1. delafossite AgAlO2 in R-3m: a calculation of effective masses (r2SCAN on HSE06's structure, without spin-orbit coupling) average effective mass of holes with the r²SCAN functional 1.37 mₑ, m*$_{DOS}$,e 0.65 mₑ, effective electron mass m$_{n}$* in the direction of lowest mass 0.27 mₑ, maximum directional electron effective mass 1.05 mₑ, CB to CB+1 separation ΔE at the CBM k-point 4.94 eV, density of states effective mass of holes m$_{dh}$ 9.58 mₑ